tetragonal NpCu2Ge2 [I4/mmm], Mn replacing Cu, site fraction 1/10
functional: PBEsol
density of states within about 0.4 eV of the Fermi energy: 1.546 states/eV per atom
spin polarization near the Fermi level: 70.82 %
net spin magnetisation per cell: 21.78 μ_B
maximum local spin moment: 3.598 μ_B

tetragonal BaPt2Al2 [P4/nmm]
functional: OFR2
density of states within about 0.4 eV of the Fermi energy: 0.559 states/eV per atom

hexagonal Nb5Si4 [P6_3/mcm]
functional: r2SCAN+SOC
density of states within about 0.4 eV of the Fermi energy: 0.498 states/eV per atom

trigonal Sc6RhTe2 [P31m]
functional: WC
density of states within about 0.4 eV of the Fermi energy: 1.077 states/eV per atom

cubic HfFePtAl [F-43m]
functional: r²SCAN
density of states within about 0.4 eV of the Fermi energy: 0.534 states/eV per atom
spin polarization near the Fermi level: 9.76 %
maximum local spin moment: 1.381 μ_B

monoclinic Y5In3 [C2/c]
functional: WC
remark: doubtful: the average over energy may be far from the value at the Fermi level itself, and can even change the other way
density of states within about 0.4 eV of the Fermi energy: 1.041 states/eV per atom

rhombohedral YZr3Al8 [R3m], neutral B at an interstitial site, 36-atom supercell
functional: r²SCAN
density of states within about 0.4 eV of the Fermi energy: 0.396 states/eV per atom

monoclinic Ca4IrRh2PtSi4 [Pm]
functional: TM
density of states within about 0.4 eV of the Fermi energy: 0.501 states/eV per atom

Pb2FeNbO6 [Amm2], neutral Pb vacancy, 30-atom cell
functional: HSE06
remark: not the ground state; doubtful: the run may have ended in a false, metastable or unconverged electronic or spin state
density of states within about 0.4 eV of the Fermi energy: 0.044 states/eV per atom
spin polarization near the Fermi level: 83.97 %
net spin magnetisation per cell: 13 μ_B
maximum local spin moment: 3.830 μ_B

trigonal BaY2S3 [P-3m1], Ta replacing Y, site fraction 1/8
functional: HSE06
density of states within about 0.4 eV of the Fermi energy: 0.317 states/eV per atom

orthorhombic InGa4P2N2Sb [Imm2]
functional: SCAN+rVV10
density of states within about 0.4 eV of the Fermi energy: 0.157 states/eV per atom

orthorhombic BaAg2Bi2 [Cmme], Au replacing Bi (5-fold site), site fraction 1/12
functional: PBEsol
remark: doubtful
density of states within about 0.4 eV of the Fermi energy: 0.291 states/eV per atom

monoclinic In6GaTe4Se3 [Cm], neutral antisite Se on the Te sublattice (site 2 of 4), 42-atom supercell
functional: BLYP
density of states within about 0.4 eV of the Fermi energy: 0.401 states/eV per atom

trigonal Zr2TaNbTe8 [P-3m1], Sb replacing Te (site 1 of 4), site fraction 1/24
functional: r2SCAN+SOC
density of states within about 0.4 eV of the Fermi energy: 0.480 states/eV per atom

ZrTi3C2 [P-3m1], P substituting for C (next to 6 Ti), 1 in 12
functional: LDA
density of states within about 0.4 eV of the Fermi energy: 0.841 states/eV per atom

orthorhombic Hf3Ru4Al [Pmmm]
functional: PBEsol
density of states within about 0.4 eV of the Fermi energy: 0.345 states/eV per atom
Voigt–Reuss–Hill shear modulus: 103.0 GPa
isotropic Young's modulus in the Voigt–Reuss–Hill (VRH) scheme: 266.6 GPa
VRH Poisson's ratio: 0.294
longitudinal wave speed cL in a polycrystal: 5.258 km/s
transverse acoustic velocity vT in polycrystalline form: 2.842 km/s

Hf4TaSe10 [P-3m1], As substituting for Se (site 1 of 5), 1 in 40
functional: r2SCAN+D3(BJ)
density of states within about 0.4 eV of the Fermi energy: 0.216 states/eV per atom

hexagonal Ti2Sn [P6_3/mmc], Sb replacing Sn, dopant: Sb, 25%
functional: HISS+SOC
density of states within about 0.4 eV of the Fermi energy: 0.456 states/eV per atom

hexagonal Ti4GaC3 [P6_3/mmc], Nb replacing Ti (3-fold site), dopant: Nb, 12.5%
functional: r2SCAN+SOC
density of states within about 0.4 eV of the Fermi energy: 0.275 states/eV per atom

rhombohedral MoNiAl10 [R-3], Pd replacing Ni, site fraction 1/4
functional: LDA
density of states within about 0.4 eV of the Fermi energy: 0.500 states/eV per atom

tetragonal BaPtZn3 [I4mm], neutral Zn vacancy (5-fold site), 25-atom supercell
functional: r²SCAN
density of states within about 0.4 eV of the Fermi energy: 0.463 states/eV per atom

LaCu2Ga3 [P6/mmm]
functional: r²SCAN
density of states within about 0.4 eV of the Fermi energy: 0.305 states/eV per atom

tetragonal TaMoN [P4/nmm], B replacing N, site fraction 1/8
functional: PBEsol
density of states within about 0.4 eV of the Fermi energy: 0.308 states/eV per atom

Au4Zn3In [P4/mmm], neutral Au vacancy, 32-atom cell
functional: r2SCAN+SOC
density of states within about 0.4 eV of the Fermi energy: 0.267 states/eV per atom

monoclinic Ru2Ga [P2_1/m]
functional: PBEsol
remark: doubtful: it relaxed to a cell whose proportions differ from the given one's by over 8%
density of states within about 0.4 eV of the Fermi energy: 0.792 states/eV per atom

trigonal RhCu2 [P-3m1]
functional: PBEsol+SOC
density of states within about 0.4 eV of the Fermi energy: 0.774 states/eV per atom

trigonal Ag2Cu5Al5 [P3m1]
functional: HISS
density of states within about 0.4 eV of the Fermi energy: 0.249 states/eV per atom

TaRhNi4 [F-43m], neutral Ta-on-Ni antisite, 24-atom cell
functional: MS2
density of states within about 0.4 eV of the Fermi energy: 0.830 states/eV per atom

A15 Nb3Ge [Pm-3n], Sb substituting for Nb, 1 in 24
functional: optB88-vdW
density of states within about 0.4 eV of the Fermi energy: 0.859 states/eV per atom

pyrite IrO2, Br replacing O, dopant: Br, 6.25%
functional: vdW-DF-cx
density of states within about 0.4 eV of the Fermi energy: 0.627 states/eV per atom

tetragonal ZrTiZnGa [I-4m2]
functional: HSE06
density of states within about 0.4 eV of the Fermi energy: 0.602 states/eV per atom

monoclinic Hf2TaSn2Se10 [C2/m]
functional: optB86b-vdW
density of states within about 0.4 eV of the Fermi energy: 0.224 states/eV per atom